Computed values

## InGaZnO₄ (amorphous, quench rate = 270 K/ps), H atom (neighbours Ga at 1.72 Å (which has 4 O), In at 1.93 Å (5 O); nearest O at 2.41 and 2.50 Å) at an O vacancy holding two H (charge +2; as one H on metal and a hydroxyl; the missing O was bonded to 2 In and 2 Ga; nearest metals Ga at 1.8 Å, In at 2.0 Å, Ga at 2.4 Å, In at 2.6 Å and In at 3.7 Å)
LAK on r2SCAN geometries results
remark: such values missed their lab check, which had only other elements; a learned potential made the glass
²H quadrupolar coupling constant (C_Q): 0.079 MHz
asymmetry parameter η of the electric field gradient tensor: 0.06